formula & space group & system & functional & remark & result \\
\hline
monoclinic Sn2NiCuAg4 & Pm, no. 6 & - & LAK & doubtful: it includes the strain energy of another functional's geometry & formation energy 0.20 eV per atom \\
tetragonal HgPb3S4 & P4/mmm, no. 123 & - & PET-MAD-S 1.6 (machine-learned potential) & - & volume 25.5 Å³ per atom \\
rhombohedral Zn2Cd5Se2Te5 & R3m, no. 160 & uniaxial strain ∥ [0001]: +1.6% & Stillinger-Weber (force field) & - & E(ε) − E(0) 1.634 meV per atom; uniaxial stress (tension positive) 1.081 GPa \\
tetragonal WCaSe4 & I41/a, no. 88 & - & evGW@r²SCAN & - & absorption edge at α = 10 μm⁻¹ 2.447 eV; reflectivity at 589 nm 28.35 %; refractive index at a wavelength of 589 nm 3.277; imaginary refractive index (589 nm) 0.045; refractive index at a wavelength of 193 nm 2.111; imaginary refractive index (193 nm) 1.772 \\
tetragonal Al3AgNiCo & I4/mmm, no. 139 & - & PBEsol+DMFT & - & largest local d moment surviving at long times in the paramagnet 0.275 μB; maximum equal-time d-shell moment 1.327 μB; mass enhancement m*/m 1.361 \\
C10H10Br4 & P21/c & at 6 GPa & rVV10 & without LO-TO splitting & highest Γ-point phonon frequency 3141 1/cm \\
La2TaNbO8 & C2 & -1.6% biaxial strain in the (100) plane & PBE0 & - & calculated smallest valence-to-conduction band gap at the same k-point 6.285 eV \\
tetragonal MoNb3C4 & I4/mmm, no. 139 & - & PBEsol & - & compression modulus 330 GPa \\